Computed values

Al3 N1 P2 (C222, no. 21), ε_[100] = +2%, uniaxial; PBEsol; longest P bond length in the first coordination shell 2.368 Å; mean lateral strain ε$_{lat}$ -0.652 %